monoclinic Lu$_{2}$C$_{2}$Te (C2/m, #12)
functional: r²SCAN+rVV10
cell volume per atom: 18.2 Å³ per atom